3C-SiC [F-43m, #216], Te-for-C substitution (Te_C), +2 charge state, 1 × 10²⁰ defects per cm³, excluding phonon scattering by free carriers by r2SCAN + T-matrix and Boltzmann transport (remark: this method missed its lab check on dopants that give free carriers) → mean phonon-defect scattering rate from the mass change alone (2 THz) 1.5 ns⁻¹, mean phonon-defect scattering rate from the mass change alone (3 THz) 13 ns⁻¹, mean phonon-defect scattering rate from the mass change alone (4 THz) 110 ns⁻¹, mean phonon-defect scattering rate from the mass change alone (6 THz) 270 ns⁻¹, mean phonon-defect scattering rate from the mass change alone (8 THz) 79 ns⁻¹, mean phonon-defect scattering rate from the mass change alone (12 THz) 75 ns⁻¹